Calculated properties

Compound, Symmetry, Case, Method, Density of states within about 0.4 eV of the Fermi level [states/eV per atom]
IrAl2, P31m, "Zn_{Al} defect (13-fold site), site fraction 1/36", DFT-r2SCAN, 0.247